DFT results

LAK on r2SCAN geometries gives an O atom (bonded to 4 In at 2.15 to 2.32 Å) in amorphous In-Ga-Zn oxide (In:Ga:Zn = 10:1:1) (defect-free, quenched sample 4) (remark: such values missed their lab check; a learned potential made the glass) a ¹⁷O quadrupole coupling constant (C_Q) of 4.29 MHz.
DFT-r2SCAN predicts that an O atom (bonded to 4 In; 3.94 Å from the defect) at interstitial H (charge +1; as a hydroxyl; nearest metals In at 2.6 Å, In at 2.6 Å, In at 2.9 Å, In at 3.0 Å and In at 3.2 Å) in In2O3 in the amorphous phase (remark: such values missed their lab check; a learned potential made the glass) has a ¹⁷O quadrupole coupling constant (C_Q) of 1.10 MHz and a quadrupole asymmetry parameter η of 0.52.
LAK on r2SCAN geometries gives an O atom (bonded to 2 In, 1 Ga and 1 Zn at 1.86 to 2.24 Å) in a-InGaZnO4 (low density, 5.53 g/cc) (defect-free, quenched sample 5) (remark: such values missed their lab check; a learned potential made the glass) a ¹⁷O quadrupole coupling constant (C_Q) of -2.85 MHz.
HSE06 on r2SCAN geometries predicts that an O atom (bonded to 2 In and 2 Zn; 2.51 Å from the defect) at an O vacancy (charge +2; the missing O was bonded to 1 In, 1 Ga and 1 Zn; nearest metals Zn at 2.3 Å, Ga at 2.7 Å, In at 3.0 Å, In at 3.1 Å and Ga at 3.4 Å) in amorphous In-Ga-Zn oxide (In:Ga:Zn = 2:1:2) (remark: such values missed their lab check; a learned potential made the glass; the sign means little, as η is near 1) has a ¹⁷O quadrupole coupling constant (C_Q) of 2.48 MHz.
HSE06 on r2SCAN geometries gives an O atom (bonded to 3 Ga; 3.54 Å from the defect) at an O vacancy (charge 0; the missing O was bonded to 3 Ga; nearest metals Ga at 1.4 Å, Ga at 1.6 Å, Ga at 2.1 Å, Ga at 3.0 Å and Ga at 3.4 Å) in amorphous Ga2O3 (remark: such values missed their lab check; a learned potential made the glass) a ¹⁷O quadrupole coupling constant (C_Q) of 4.83 MHz.
HSE06 on r2SCAN geometries predicts that an O atom (bonded to 1 In, 1 Ga and 1 Zn; to 2 In, 1 Ga and 1 Zn without the defect; 2.56 Å from the defect) at an O vacancy (charge +2; the missing O was bonded to 2 In and 2 Zn; nearest metals Zn at 2.2 Å, Zn at 2.7 Å, In at 2.9 Å, Ga at 3.1 Å and Ga at 3.1 Å) in amorphous mixed oxide of indium, gallium and zinc in the atomic proportions 3:1:1 (remark: such values missed their lab check; a learned potential made the glass) has a ¹⁷O quadrupole coupling constant (C_Q) of 5.42 MHz.
r2SCAN with semicore states predicts that an O atom (bonded to 3 Ga at 1.84 to 1.95 Å) in non-crystalline Ga-Zn oxide of metal composition Ga:Zn = 5:1 (defect-free, quenched sample 1) (remark: such values missed their lab check; a learned potential made the glass) has a ¹⁷O quadrupole coupling constant (C_Q) of 5.26 MHz.
DFT-r2SCAN gives an O atom (bonded to 1 Ga and 3 Zn; 3.87 Å from the defect) at interstitial H (charge +1; as a hydroxyl; nearest metals Ga at 2.4 Å, Zn at 2.5 Å, Zn at 2.6 Å, Zn at 2.8 Å and Ga at 2.9 Å) in amorphous In-Ga-Zn oxide (In:Ga:Zn = 1:1:2) (remark: such values missed their lab check; a learned potential made the glass) a ¹⁷O quadrupole coupling constant (C_Q) of -3.10 MHz and a quadrupole asymmetry parameter η of 0.35.
HSE06 on r2SCAN geometries gives an O atom (bonded to 2 In and 1 Ga; 2.67 Å from the defect) at interstitial H (charge +1; as a hydroxyl; nearest metals In at 2.7 Å, In at 2.8 Å, In at 2.8 Å, In at 3.0 Å and In at 3.0 Å) in amorphous In-Ga oxide (In:Ga = 3:1) (remark: such values missed their lab check; a learned potential made the glass; includes a lasting rearrangement of the glass) a ¹⁷O quadrupole coupling constant (C_Q) of 5.08 MHz.
HSE06 on r2SCAN geometries predicts that an O atom (bonded to 1 In and 2 Ga; to 3 Ga without the defect; 1.52 Å from the defect) at an O vacancy (charge +2; the missing O was bonded to 1 In and 2 Ga; nearest metals Ga at 1.7 Å, Ga at 1.8 Å, In at 2.1 Å, Ga at 3.0 Å and Ga at 3.2 Å) in non-crystalline In-Ga oxide of metal composition In:Ga = 1:1 (remark: such values missed their lab check; a learned potential made the glass) has a ¹⁷O quadrupole coupling constant (C_Q) of 4.20 MHz.
LAK on r2SCAN geometries gives an O atom (bonded to 1 In, 2 Ga and 1 Zn; 3.21 Å from the defect) at interstitial H (charge -1; as a hydroxyl; nearest metals Ga at 2.4 Å, In at 2.6 Å, In at 2.7 Å, In at 3.2 Å and In at 3.2 Å) in amorphous mixed oxide of indium, gallium and zinc in the atomic proportions 2:2:1 (remark: such values missed their lab check; a learned potential made the glass; metals trap two of the electrons, and in HSE06 such forms are almost never as stable as charge +1; includes a lasting rearrangement of the glass) a ¹⁷O quadrupole coupling constant (C_Q) of -2.86 MHz.
LAK on r2SCAN geometries gives an O atom (bonded to 2 In and 1 Zn at 1.94 to 2.14 Å) in non-crystalline In-Zn oxide of metal composition In:Zn = 1:3 (defect-free, quenched sample 4) (remark: such values missed their lab check; a learned potential made the glass) a ¹⁷O quadrupole coupling constant (C_Q) of 3.18 MHz.
LAK on r2SCAN geometries predicts that an O atom (bonded to 2 Ga and 1 Zn; 2.93 Å from the defect) at an O vacancy (charge +2; the missing O was bonded to 3 Ga; nearest metals Ga at 2.4 Å, Ga at 2.5 Å, Ga at 2.6 Å, Ga at 2.8 Å and Zn at 3.0 Å) in non-crystalline Ga-Zn oxide of metal composition Ga:Zn = 2:1 (remark: such values missed their lab check; a learned potential made the glass; includes a lasting rearrangement of the glass) has a ¹⁷O quadrupole coupling constant (C_Q) of 5.20 MHz.
r2SCAN with semicore states gives an O atom (bonded to 1 Ga and 2 Zn at 1.83 to 1.94 Å) in amorphous In-Ga-Zn oxide (In:Ga:Zn = 1:2:1) (defect-free, quenched sample 4) (remark: such values missed their lab check; a learned potential made the glass) a ¹⁷O quadrupole coupling constant (C_Q) of 5.01 MHz.
DFT-r2SCAN predicts that an O atom (bonded to 2 Ga and 1 Zn; 2.57 Å from the defect) at an O vacancy holding one H (charge +1; as H on metal; the missing O was bonded to 2 In, 1 Ga and 1 Zn; nearest metals Ga at 1.7 Å, In at 2.1 Å, In at 2.6 Å, Zn at 2.6 Å and Ga at 3.7 Å) in amorphous mixed oxide of indium, gallium and zinc in the atomic proportions 1:3:2 (remark: such values missed their lab check; a learned potential made the glass) has a ¹⁷O quadrupole coupling constant (C_Q) of 4.40 MHz and a quadrupole asymmetry parameter η of 0.35.
DFT-r2SCAN gives an O atom (bonded to 1 In, 1 Ga and 2 Zn at 1.93 to 2.10 Å) in amorphous mixed oxide of indium, gallium and zinc in the atomic proportions 1:3:6 (defect-free, quenched sample 2) (remark: such values missed their lab check; a learned potential made the glass) a ¹⁷O quadrupole coupling constant (C_Q) of -2.54 MHz and a quadrupole asymmetry parameter η of 0.42.
LAK on r2SCAN geometries predicts that an O atom (bonded to 3 In and 1 Zn; 3.30 Å from the defect) at an O vacancy (charge +2; the missing O was bonded to 2 In, 1 Ga and 1 Zn; nearest metals Zn at 2.2 Å, Ga at 2.4 Å, In at 2.4 Å, In at 2.6 Å and Zn at 3.5 Å) in amorphous In-Ga-Zn oxide (In:Ga:Zn = 2:1:1) (remark: such values missed their lab check; a learned potential made the glass) has a ¹⁷O quadrupole coupling constant (C_Q) of -2.05 MHz.
LAK on r2SCAN geometries gives an O atom (bonded to 1 In and 2 Ga; 3.16 Å from the defect) at interstitial H (charge +1; as a hydroxyl; nearest metals In at 2.4 Å, In at 2.6 Å, In at 2.7 Å, In at 2.7 Å and Ga at 2.9 Å) in non-crystalline In-Ga oxide of metal composition In:Ga = 2:1 (remark: such values missed their lab check; a learned potential made the glass) a ¹⁷O quadrupole coupling constant (C_Q) of 4.44 MHz.
HSE06 on r2SCAN geometries predicts that an O atom (bonded to 3 In and 1 Zn at 2.09 to 2.29 Å) in amorphous mixed oxide of indium, gallium and zinc in the atomic proportions 3:1:2 (defect-free, quenched sample 2) (remark: such values missed their lab check; a learned potential made the glass) has a ¹⁷O quadrupole coupling constant (C_Q) of 4.31 MHz.
DFT-r2SCAN predicts that an O atom (bonded to 2 In and 2 Ga; 3.34 Å from the defect) at interstitial H (charge +1; as a hydroxyl; nearest metals Ga at 2.5 Å, Ga at 2.5 Å, Ga at 2.7 Å, Ga at 2.7 Å and Ga at 2.8 Å) in amorphous mixed oxide of indium, gallium and zinc in the atomic proportions 1:4:1 (remark: such values missed their lab check; a learned potential made the glass; the sign means little, as η is near 1) has a ¹⁷O quadrupole coupling constant (C_Q) of 2.00 MHz and a quadrupole asymmetry parameter η of 0.90.
DFT-r2SCAN gives an O atom (bonded to 1 In and 2 Zn at 1.88 to 2.12 Å) in amorphous In-Zn oxide (In:Zn = 1:2) (defect-free, quenched sample 2) (remark: such values missed their lab check; a learned potential made the glass) a ¹⁷O quadrupole coupling constant (C_Q) of 3.74 MHz and a quadrupole asymmetry parameter η of 0.31.
HSE06 on r2SCAN geometries predicts that an O atom (bonded to 1 Ga and 3 Zn at 1.87 to 2.09 Å) in amorphous mixed oxide of indium, gallium and zinc in the atomic proportions 1:1:4 (defect-free, quenched sample 3) (remark: such values missed their lab check; a learned potential made the glass) has a ¹⁷O quadrupole coupling constant (C_Q) of 1.93 MHz.
HSE06 on r2SCAN geometries gives an O atom (of a hydroxyl; neighbours In at 2.22 Å (which has 6 O), In at 2.24 Å (6 O), In at 2.65 Å (6 O); H at 0.974 Å; 0.97 Å from the defect) at interstitial H (charge -1; as a hydroxyl; nearest metals Zn at 2.6 Å, In at 2.7 Å, In at 2.8 Å, Zn at 2.9 Å and In at 3.1 Å) in amorphous In-Zn oxide (In:Zn = 2:1) (remark: such values missed their lab check; a learned potential made the glass; it may ionize in a larger cell; metals trap two of the electrons, and in HSE06 such forms are almost never as stable as charge +1) a ¹⁷O quadrupole coupling constant (C_Q) of -5.72 MHz and a quadrupole asymmetry parameter η of 0.05.